First-principles data

formula	symmetry	method	remark	highest-frequency Γ mode without LO–TO splitting [cm-1]
monoclinic Sn3Ga7	#12	GGA-PBEsol	without LO-TO splitting	142
Cs2CaMgSb2	P-4m2	r²SCAN	without LO-TO splitting	216
SrCaZnTeO6	Cm	GGA-PBEsol	without LO-TO splitting	700
Cs2KZrOCl5	I4mm	HSE	without LO-TO splitting	846
orthorhombic NaSrBa2	#65	GGA-PBEsol	doubtful: it relaxed to a cell whose proportions differ from the given one's by over 8%; without LO-TO splitting	119
orthorhombic CuC2As3	#63	HSE06+D3(BJ)	without LO-TO splitting	1029
Cu2CdI4	I-42m	PET-MAD-S 1.6 (machine-learned potential)	without LO-TO splitting	148
orthorhombic SnMn5	#65	PET-OMat-S (machine-learned potential)	without LO-TO splitting	265